Simulation summary

r²SCAN+rVV10 predicts that RuSi (100) on top of AgInO<sub>2</sub> (01-12) has an ideal work of separation (W<sub>sep</sub>) of 1.95 J m-2, a shortest nearest-neighbour distance across the interface of 1.69 Å and an interface dipole of 0.0388 eV.
r²SCAN+rVV10 predicts that Cu<sub>3</sub>Sn (001) on top of Ba<sub>2</sub>ZrO<sub>4</sub> (001) (remark: this method failed a lab check: work of separation) has an ideal work of separation (W<sub>sep</sub>) of 1.02 J m-2.